the second intermediate in the aqueous cleavage of the Si-H bond of SiH2(NH2)-H (a cluster model of hydrogen-rich nitride or polysilazane) by OH⁻, 3 further explicit waters, etchant at 1 mol/L, associative path; at this point: adduct / B3LYP-D4/C-PCM / Si-H distance (bond to the leaving group): 1.486 Å / Si-O distance (new bond): 1.721 Å / angle between the new bond and the bond to the leaving group: 101 degrees
a single Pd adatom at a close-packed step of V(110) / transition-state theory on RPBE with PBEsol's prefactor (remark: the same calculation in r2SCAN+rVV10 missed its lab check on barriers; the program warned about an electronic state) / rate per path of hopping along the step's foot (25 °C): 6.4e+06 s⁻¹ / rate per path of hopping along the step's foot (100 °C): 8.1e+07 s⁻¹ / rate per path of hopping along the step's foot (250 °C): 1.5e+09 s⁻¹ / rate per path of hopping along the step's foot (400 °C): 7.3e+09 s⁻¹
amorphous In-Ga-Zn oxide (In:Ga:Zn = 3:2:1), O atom (bonded to 2 In and 1 Ga; 3.84 Å from the defect) at interstitial H (charge -1; as H on metal; nearest metals In at 1.8 Å, In at 1.9 Å, Zn at 3.0 Å, In at 3.2 Å and Ga at 3.2 Å) / HSE06 on r2SCAN geometries (remark: such values missed their lab check; a learned potential made the glass; usually not the lowest form at this charge; includes a lasting rearrangement of the glass) / quadrupole coupling C_Q of ¹⁷O: 2.85 MHz
a-In-Zn-O (cation ratio In:Zn = 5:1), In atom (bonded to 5 O and 1 H; to 6 O without the defect; 1.97 Å from the defect) at an O vacancy holding one H (charge +1; as H on metal; the missing O was bonded to 1 In and 2 Zn; nearest metals Zn at 1.8 Å, Zn at 1.9 Å, In at 2.0 Å, In at 3.2 Å and In at 3.7 Å) / DFT (r2SCAN) (remark: such values missed their lab check, which had only other elements; a learned potential made the glass) / quadrupole coupling C_Q of ¹¹⁵In: -136 MHz / field-gradient asymmetry η: 0.51
the reaction Ir(Me-amd)(CO)2* → Ir(Me-amd)(CO)* + CO* on Ir(111) precovered with 7.4 Si per nm², 1.61 nm² cell, Me-amd: N,N'-dimethylacetamidinate / harmonic transition-state theory on optB88-vdW//rev-vdW-DF2 (remark: the same calculation in rev-vdW-DF2 missed its lab check on clean surfaces' barriers; the barrier may be far too high, as the path may not begin at the reactant's lowest pose; may be too fast, as any rise to the separated fragments isn't counted) / log10 of the reaction probability per collision from the gas (300 °C): 0.0
(001) facet of SnF$_{4}$, reaction Sn* + 4 F* + 3 Zn(C2H5)2(g) → Sn vacancy + SnF(C2H5)3(g) + 3 ZnF(C2H5)(g) at a top Sn atom (originally bonded to 6 F), simulation cell with a 1.65 nm² cross-section parallel to the surface / r2SCAN+rVV10 (remark: this method missed its lab check on which materials etch) / overall reaction energy per atom removed: 2.84 eV
Y/P co-doped tetragonal HfO$_{2}$ (P42/nmc) with 3.12% Y and 3.12% P on the cation sites, stress-free, Hf$_{30}$YPO$_{64}$ SQS supercell, one configuration / HSE06 on r2SCAN+rVV10 geometries (remark: the same calculation in r2SCAN+rVV10 missed its lab check) / energy relative to the polar Pca21 phase: -12.7 meV per formula unit
subsurface interstitial P under the Mo(100) surface, 1.3 P atoms/nm², most stable site 2.15 to 4.3 Å deep / rev-vdW-DF2 (remark: this method missed its lab check on pure metals) / absorption energy (P taken from gaseous PH3 minus 3/2 H2, negative if exothermic): 3.07 eV / energy relative to P on the surface: 6.47 eV
monoclinic zirconium oxide, $\mathrm{Ta_{Zr}}$-$\mathrm{O_{i}}$ complex, charge 0, spin 1/2, about C1 symmetry, nucleus: O with 2 O at 2.03 to 2.30 Å and 3 Zr at 2.11 to 2.38 Å, part of the defect and with the most spin / hybrid DFT (HSE06) (remark: this charge is never the stable one) / net p spin on the atom (in its PAW sphere): 0.505 electrons
(100) surface of Si$_{0.5}$Ge$_{0.5}$ in the 2×1 reconstruction with one H at each end of every dimer, etch step H(g) → H (on the site's neighbour Si), with the surface's Ge-Si parted (the first reaction of H• near the Si-Si back bond of (*GeH)(*Si)2SiH), near the site: one Si that starts bonded to Si at 2.35, Ge at 2.38, Ge at 2.40 and Ge at 2.41 Å, 1.22 nm² cell / r2SCAN+rVV10 (remark: its k-points omit Γ, so the gap may be too wide; one random arrangement of the alloy) / theoretical gap of the thin slab with its surface states (before the step): 1.68 eV / theoretical gap of the thin slab with its surface states (with the products adsorbed): 0.50 eV
the aqueous cleavage of the Si-O bond of SiF-O at a corner of the cube Si8O12, whose other corners bear H (a cluster model of SiO2) by HF with H3O⁺, 3 further explicit waters, etchant at 1 mol/L, its parts already together, associative path / ωB97M-V/SMD//B3LYP-D4 (remark: this method missed its lab check) / gas-phase electronic part of the Gibbs energy barrier at 25 °C: 56.2 kJ/mol / continuum solvation part of the Gibbs energy barrier at 25 °C: -48.4 kJ/mol / zero-point part of the Gibbs energy barrier at 25 °C: 9.5 kJ/mol / thermal enthalpy part of the Gibbs energy barrier at 25 °C: -0.1 kJ/mol / entropic (-TΔS) part of the Gibbs energy barrier at 25 °C: 58.4 kJ/mol
Nb$_{4}$N$_{3}$ (I4/mmm, #139), point defect $\mathrm{O_{i}}$, additional low-lying site, O in 6-fold Nb coordination, offset by 2.07 Å from the nearest unrelaxed Nb position / DFT (r2SCAN) (remark: not checked against measurements; the lowest interstitial has a host atom off its site, which may take a high barrier to reach) / relative energy (above r2SCAN's most stable site, which has O next to 6 Nb, host N displaced off the lattice sites; without zero-point energy): 0.17 eV
the reaction SiHCl3* → SiHCl2* + Cl* on Si-terminated tetragonal MoSi2(112) precovered with 8.1 Cl per nm², 1.24 nm² cell / rev-vdW-DF2 (remark: this method missed its lab check on clean surfaces' barriers; the layer has a lower arrangement that the search missed; the surface itself rearranges; the layer rearranges into a higher form than its reference, and a lower one may exist; may include a further rebuilding of the surface) / energy of the transition state relative to the gas-phase reactant: 2.33 eV
amorphous indium gallium zinc oxide with an atomic ratio of In:Ga:Zn = 3:1:1, O atom (bonded to 2 In and 1 Ga; 3.57 Å from the defect) at interstitial H (charge +1; as a hydroxyl; nearest metals Zn at 2.2 Å, In at 2.4 Å, In at 2.6 Å, Ga at 2.6 Å and In at 2.9 Å) / DFT (r2SCAN) (remark: not checked against measurements; a learned potential made the glass; without the cell's charged background, about 0.2 eV higher per unit of positive charge; with the core hole its sign may differ) / initial-state O 1s binding-energy shift (relative to its element's mean in the defect-free film): -0.01 eV / initial-state O 1s binding-energy shift (relative to the same atom without the defect): 0.12 eV
bare ZnO(10$\bar{1}$0) in the wurtzite structure, ordered monolayer of the sulfonic acid C10H5F17O3S (R-SO3H → RSO3* + H*, R = 1H,1H,2H,2H-perfluorodecyl, H* on a surface anion), packing density 2.98 molecules/nm², 1 per supercell / BEEF-vdW on rev-vdW-DF2 geometries (remark: not checked against measurements) / reaction energy per molecule (from the uncoated surface and the gas, negative if favourable): -3.52 eV
monoclinic Hf$_{0.25}$Zr$_{0.75}$O$_{2}$ (P21/c) alloyed with Si at 3.12% of the metal sites, stress-free, Zr$_{24}$Hf$_{7}$SiO$_{64}$ SQS supercell, one configuration / HSE06 on r2SCAN+rVV10 geometries (remark: not checked against measurements) / theoretical band gap (counting any defect levels): 5.3 eV
the first transition state in the aqueous cleavage of the W-O bond of WO2(OH)-OWO2OH (a cluster model of WO3) by H3PO4, no further explicit waters, etchant at 1 mol/L, a path on which the metal first binds the new group; at this point: W-O forms / ωB97M-V/SMD//B3LYP-D4 / W-O Wiberg bond order (bond to the leaving group): 0.79 / intrinsic atomic orbital charge on the central W: 2.15 e / intrinsic atomic orbital charge on the leaving O: -0.80 e / W-O Wiberg bond order (forming bond): 0.04
slab model of the monoclinic Hf$_{0.5}$Zr$_{0.5}$O$_{2}$ (001) surface (P21/c, free-standing, 6 cation layers), Hf and Zr in alternate planes, 2×1 cell, bare, doped with 1 Ca for Hf and 1 O vacancy per 53 Å² cell, dopants in the outermost cation layer at the face with the lower vacuum level before doping / one-shot HSE06 on r2SCAN+rVV10 orbitals and geometries (remark: not checked against measurements; the k-mesh can miss a band edge) / ionisation energy (face with the higher vacuum level before doping): 8.77 eV / ionisation energy (face with the lower vacuum level before doping): 7.34 eV / electron affinity (face with the higher vacuum level before doping): 3.57 eV / electron affinity (face with the lower vacuum level before doping): 2.14 eV / theoretical band gap (counting any surface states): 5.2 eV
uncovered (0001) face of ruthenium, band of the W-C stretch of C bonded to O and W (2 modes per cell) at the reacting site after the step W(CO)6 → W(CO)5* + CO*, cell covering 1.0 square nanometres / DFT (PBEsol) (remark: such values missed their lab check in r2SCAN+rVV10; the product may have lower forms) / harmonic wavenumber (intensity-weighted mean): 402 cm-1
an extra Y atom in amorphous LaAlO3, mean over cells' lowest sites / PBEsol on r2SCAN geometries (remark: not checked against measurements; a learned potential made the glass; charge or spin leaves the guest in some cells) / transition level above valence band (+3/+2): 3.03 eV
tantalum diboride (P6/mmm, #191), Nb diffusion via vacancies, substitutional on the Ta site, paired with V_Ta / DFT (r2SCAN) (remark: this method missed its lab check; the ideal crystal is unstable in this method) / activation energy of diffusion at a fixed vacancy concentration: 6.15 eV
wurtzite ZnO with Sc on 8.33% of the cation sites and compensating vacancies on 4.17% of the cation sites, stress-free, one quasi-random Zn42Sc4O48 cell, single domain / r2SCAN+rVV10 (remark: this method missed its lab check) / piezoelectric constant d31: -9.8 pm/V / piezoelectric constant d15: -11.3 pm/V
niobium trialuminide (I4/mmm, #139), D0₂₂ structure, uniaxial strain normal to (001), lateral dimensions fixed / DFT (r2SCAN) (remark: past the first instability in r2SCAN) / in-plane normal stress (along [100], at the highest stress, positive in tension): 4.26 GPa / in-plane normal stress (perpendicular to [100] in the plane, at the highest stress, positive in tension): 4.26 GPa / shortest Nb-Al distance (among the unstrained crystal's neighbours, at the highest stress): 2.71 Å / longest Nb-Al distance (among the unstrained crystal's neighbours, at the highest stress): 3.28 Å / shortest Al-Al distance (among the unstrained crystal's neighbours, at the highest stress): 2.71 Å / longest Al-Al distance (among the unstrained crystal's neighbours, at the highest stress): 3.28 Å
β-silicon nitride, $\mathrm{C_{Si}}$-$\mathrm{Hf_{Si}}$ complex, lowest-energy configuration for each charge state / hybrid DFT (HSE06) (remark: not checked against measurements) / change in formation energy at a hydrostatic volume change of -1.5% (charge 0): 114 meV / change in formation energy at a hydrostatic volume change of +1.5% (charge 0): -121 meV / change in formation energy at -2% biaxial strain in the (001) plane (charge 0): 425 meV / change in formation energy at +2% biaxial strain in the (001) plane (charge 0): -584 meV / change in formation energy at -1% strain under uniaxial stress along [100] in the most favourable orientation (charge 0): -42 meV / change in formation energy at +1% strain under uniaxial stress along [100] in the most favourable orientation (charge 0): -249 meV
Si-O hydrolysis step in acidic wet etching of SiO$_{2}$ (modeled by the Si(OH)$_{3}$-OSiH$_{3}$ cluster) with aqueous H$_{3}$O⁺, 4 additional explicit H₂O, etchant at 1 mol L⁻¹, associative reaction path / ωB97M-V/C-PCM//B3LYP-D4 (remark: this method missed its lab check; the change with temperature is unreliable; probably too high, as the hydronium must stay beside the bond) / log10 of the Eyring rate per bond in s⁻¹ (80 °C, 1 mol/L of etchant): -1.2 / log10 of the Eyring rate per bond in s⁻¹ (160 °C, 1 mol/L of etchant): -0.6
reaction (Cp)* → cyclo[CCHCHCHCH]* + H* on Si-terminated HfSi(210) (axes b < c < a) / rev-vdW-DF2 (remark: this method missed its lab check) / activation barrier from the adsorbed reactant: 1.38 eV
quartz (silicon dioxide) (P3$_{2}$21, #154), $\mathrm{Al_{Si}}$-$\mathrm{Hf_{Si}}$ complex, charge 0, spin 1/2, about C1 symmetry, nucleus: Si with 4 O at 1.60 to 1.62 Å, 3.48 Å from the atom with the most spin / hybrid DFT (HSE06) (remark: HSE06, which gave the structure, may spread the hole too far; the isotropic part lacks core polarization) / principal ²⁹Si hyperfine value (smallest in size): 11.8 MHz / principal ²⁹Si hyperfine value (middle in size): 14.1 MHz / principal ²⁹Si hyperfine value (largest in size): 14.5 MHz
α-Al2O3 (R-3c), interstitial Ag, net spin 2 μB at charge +3 and 1 μB at charge +2 / DD-r2SCAN (remark: the same atoms are lower as another defect) / transition level above valence band (+3/+2): 1.96 eV / transition level below conduction band (+3/+2): 8.19 eV
CH$_{3}$OH* dissociation to CH$_{2}$OH* + H* on PF$_{3}$/Rh(111) with 3.0 PF$_{3}$ species/nm², 1.01 nm² of surface per periodic cell / RPBE//rev-vdW-DF2 (remark: any barrier to entering the layer is left out) / energy of the transition state relative to the gas-phase reactant: 0.85 eV
Si–N scission reaction between F⁻ and a water-solvated silicon nitride cluster (Si(NH$_{2}$)$_{2}$(OH)-NHSiH$_{3}$), 4 additional explicit H₂O, etchant at 1 mol L⁻¹, associative reaction path / LC-ωPBE-D3(BJ)/SMD//B3LYP-D4 (remark: this method missed its lab check; ωB97M-V's Si-N barriers are far below those from measured etch rates) / Gibbs energy barrier at 25 °C (largest rise from the reactants or any minimum reached first): 64.2 kJ/mol / log10 of the Eyring rate per bond in s⁻¹ (25 °C, 1 mol/L of etchant): 1.5
β-ZrF4(100), ligand transfer F* + Ga(CH3)3 → CH3* + GaF(CH3)2, which hands CH3 to a top Zr atom (originally bonded to 6 F), 1.54 nm² cell / HSE06-D3(BJ)//r2SCAN+rVV10 (remark: not checked against measurements) / energy of the most strongly bound state found (relative to the separated reactants): -1.04 eV / reaction energy (from the most strongly bound state found to the separated products): 2.02 eV
Al$_{2}$O$_{3}$/SiO$_{2}$ bilayer on (001) silicon, O atom (bonded to 2 Si at 1.62 to 1.64 Å with an angle of 157°; 1.6 Å from the defect's centre; 0.1 Å into the Si from the Si/SiO2 interface at the channel's upper face) at a Si dangling bond (backed by two Si and one O) (charge 0; spin moment 1 μB; 0.6 Å into the Si from the Si/SiO2 interface at the channel's upper face) in a stack / r2SCAN ΔSCF on HSE06 geometries (remark: atoms' shifts narrowly missed their lab check; one small model of the interface; the mean of any spin-split line) / core-level O 1s binding-energy shift (relative to the same atom without the defect): -0.09 eV